DFT results

crystal & space group & case & method & remark & result \\
\hline
tetragonal Ta$_{2}$WC$_{3}$ & #139 & - & MACE-MPA-0 (machine-learned potential) & - & B$_{0}$ 400 GPa \\
orthorhombic CaNbO$_{3}$(001) slab & #62 & 5.5-Å-thick slab & PBEsol+DMFT & - & theoretical electronic band gap 0.0 eV \\
orthorhombic LaZrCu(001) slab & #63 & 12.3-Å-thick slab & PBEsol & - & density of states within about 0.2 eV of the Fermi energy 1.163 states/eV per atom \\
orthorhombic Sr$_{2}$Au$_{3}$CuGa$_{4}$ & #21 & - & r2SCAN+SOC & - & density of states within about 0.4 eV of the Fermi energy 0.431 states/eV per atom \\
cubic Ni$_{3}$W & #221 & - & vdW-DF2 & - & magnetization M 0.4 Bohr magnetons per atom \\
tetragonal La$_{2}$Ni$_{3}$IrGe$_{4}$ & #99 & neutral Ge-on-Ni antisite (5-fold site), 30-atom supercell, elemental reference states & r2SCAN+rVV10 & - & formation energy E$_{f}$ 0.4 eV \\
hexagonal LaPd$_{2}$Ga(10-10) slab & #194 & 7.6-Å-thick slab & vdW-DF3-opt1 & doubtful: it includes the strain energy of another functional's geometry & surface energy 1.6 J/m^2 \\
Ca2HfO4 & Pbam & (100) surface, 11.4 Å film & r²SCAN & - & electron affinity (EA) 2.9 eV \\